Computed values

| Formula | Space group | System | Functional | Remark | Result |
|---|---|---|---|---|---|
| ordered Ta₀.₅Nb₀.₅C | No. 174 | N on the C site (next to 3 Nb and 2 Ta), doped with 5.56% nitrogen | r²SCAN | doubtful: the cells may differ in a second way, such as a distortion that only some of them made, so their differences needn't come from the stated change | density of states N(E) averaged over approximately E_F ± 0.4 eV 0.425 states/eV per atom |
| MgInGaSnN₄ | No. 6 | - | GGA-PBEsol | - | formation energy -0.32 eV/atom |
| rucklidgeite (PbBi₂Te₄) | - | sheet, number of layers: 1 | rVV10 | - | electron affinity χ 4.56 eV |
| h-TiAl₂ | - | neutral vacant Al site (site 1 of 3), supercell of 36 atoms, under titanium-rich conditions | LDA | doubtful: it includes the strain energy of another functional's geometry | defect formation enthalpy ΔH_f 1.48 eV |
| LiF | Fm-3m | Zn substituting for Li, 1 in 27 | GGA-PBEsol | - | net spin magnetization integrated over the cell 1 μB; maximum site-projected spin moment 0.216 μB |
| Bi₂O₂Se (bismuth oxyselenide) | No. 139 | (101)-oriented surface, d_slab = 11.1 Å | GGA-PBEsol | - | electron affinity χ 3.31 eV |
| ordered Sc₀.₈Al₀.₂N (100) | No. 12 | d_slab = 18.0 Å | r²SCAN | doubtful: it includes the strain energy of another functional's geometry | surface energy per unit area 3.80 J/m² |
| CoCuAl2 | P4/mmm | - | LDA | - | net magnetic moment μ 0.00 μB/atom |
| HfTh₃Pd₁₂ | No. 164 | neutral H in an interstitial position, 32-atom supercell, referenced to the pure elements | r²SCAN | - | defect formation enthalpy ΔH_f 0.65 eV |
| Nb₄C₂PS | No. 187 | neutral S-on-P antisite defect, referenced to the elemental phases, 32 atoms per supercell, biaxial ε_∥ = +2.4% in (0001) | PET-MAD-S 1.6 (machine-learned potential) | - | defect formation enthalpy ΔH_f -0.31 eV |
| PtNi₂CuAl₆ | No. 156 | - | PET-OMat-S (machine-learned potential) | - | formation energy -0.61 eV/atom |
| AgNO2 | Imm2 | sheet, 2 layers | r2SCAN+D4 | - | electron affinity χ 5.32 eV |